First-principles data

ZnAl2P2I2 (C2) (+2% biaxial strain in the (001) plane, other dimensions held) was studied in HSE06@PBE, where its calculated smallest direct gap equals 2.215 eV.
ordered In0.75Ga0.25Te0.25Se0.75 (Cm) (-1% uniaxial strain parallel to [001]) was studied in HSE06@PBE, where its calculated smallest direct gap equals 0.949 eV.
Na2CrO4 (disodium chromate) (Cmcm) was studied in DFT-PBEsol, where its calculated smallest direct gap equals 2.824 eV.
NbO2 (niobium dioxide) (I4_1/a) was studied in DFT-PBEsol, where its calculated smallest direct gap equals 0.422 eV.
ordered W0.5Mo0.5S0.5Te1.5 (P3m1) (+2% uniaxial strain parallel to [1-100]) was studied in HSE06@PBE, where its calculated smallest direct gap equals 1.046 eV.
Within HSE06@PBE, Li6NCl3 (I4/m) (using the Li6NBr3 cell parameters) is found to have a calculated smallest direct gap of 3.387 eV.
Within GW (G0W0@PBE), InAlO3 (R-3c) is found to have a calculated smallest direct gap of 3.659 eV.
SrTiO3 (STO) (P4/mbm) was studied in r²SCAN0, where its calculated smallest direct gap equals 4.518 eV. When SrTiO3 (cubic perovskite, Pm-3m) is measured, the smallest direct gap is 3.75 eV.